First-principles data

[RPBE ΔSCF on r2SCAN+rVV10 geometries] bare, distorted (100) surface of cubic TaN, surface Ta atom (bonded to H and 5 N; 0.6 Å below the adsorbate-free surface's top heavy atom; one of 3 alike) beside intact adsorbed Si2H6, adsorbate coverage of 0.65 per nm² (remark: its lab check passed, but had no case like this; the thin slab distorts; the surface is metastable, as it has a lower form; the slab is probably too thin, so it may be 0.4 eV off; its calibration, in a metal, may not carry over; at best metastable, as a reacted form is lower): Ta 4f7/2 BE (vs. EF, one-point calibration to experiment) = 23.64 eV
[r2SCAN ΔSCF on r2SCAN+rVV10 geometries] clean Ta(110), surface Ta atom (bonded to 10 Ta, and to 2 C and W of the adsorbate; level with the adsorbate-free surface's top heavy atom) beside reacted W(CO)6 (split into C5O5W (on Ta) and CO (on Ta)), adsorbate coverage of 0.81 per nm² (remark: its lab check passed, but had no case like this; other products may be lower): Ta 4f7/2 BE (vs. EF, one-point calibration to experiment) = 22.08 eV, Ta 4f7/2 CLS relative to the substrate component = 0.51 eV, Ta 4f7/2 core-level shift excluding final-state screening, relative to the same line of the substrate = 0.33 eV, relaxation contribution to the Ta 4f7/2 chemical shift with respect to the substrate peak = 0.18 eV